| Compound | Symmetry | System | Method | Remark | Result |
|---|---|---|---|---|---|
| non-crystalline InGaZnO4 carrying 6.9 OH per nm² of surface | - | O atom (in a molecule with no bond to the surface; bonded to H and O; donating an H bond to O; one of 2 alike) of intact adsorbed H2O2, 0.86 nm⁻² coverage | PBEsol ΔSCF on r2SCAN+rVV10 geometries | its lab check passed, but had no case like this; one small patch, and a learned potential made the glass; the surface is metastable, as it has a lower form; less sure, as electrons probably drifted into a level that the hole pulls down | O 1s binding energy (referenced to the vacuum level of the adsorbate-free surface, calibrated to one measured line) 537.78 eV; XPS chemical shift of O 1s from the substrate component 3.13 eV |
| Mo | Im-3m | cleavage through a sheet of In on Mo sites in the (100) plane, 2.52 In per nm² or 1 per 4 primitive cells of the plane, neutral cell, cut between atomic planes 1.58 Å apart | r2SCAN+rVV10 on r2SCAN geometries | the same calculation in r2SCAN missed its lab check; r2SCAN probably overstates the clean faces' magnetism | segregation energy per In atom from the bulk to the relaxed fracture surface (negative for an embrittler) -2.98 eV; relative change in relaxed W_sep vs. the pure crystal -16.0 % |